According to HSE06 hybrid DFT, Ti4GaSiN2 (P-6m2) has a computed band gap of 0.00 eV.
At the r2SCAN meta-GGA level, SnSiGe2 (P3m1) ((0001) plane strained biaxially by +3%) shows an E_strain of 20.28 meV/atom and a direction-averaged in-plane stress σip (positive for tension) of 4.244 GPa.
At the GGA-PBEsol level, ZnGa4P4S (R3m) shows a C13 of 40.66 GPa, a C33 of 166.9 GPa, a C44 of 42.72 GPa, an isotropic Poisson ratio (VRH) of 0.253, a polycrystalline P-wave velocity of 5.974 km s⁻¹ and a transverse acoustic velocity vT in polycrystalline form of 3.434 km s⁻¹.
According to PET-OMAD-S+D3(BJ) (machine-learned potential), CsMgAgTe2 (I-4m2) has an enthalpy of formation of -0.77 eV/atom.
According to optB86b-vdW, RbInO2 (R3m) has a cell volume per atom of 15.7 Å³/atom.
According to optPBE-vdW, MoZr2N (Immm) has an enthalpy of formation of -0.71 eV/atom.
According to r2SCAN meta-GGA, SrSiO3 (Pm-3m) (-1.5% strain applied along the [110] axis) has an E_strain of 3.074 meV/atom and a uniaxial stress (tension positive) of -6.509 GPa.
At the ωB97X level, Mg2Zn2S3Se (P3m1) shows a computed Eg^dir of 7.340 eV.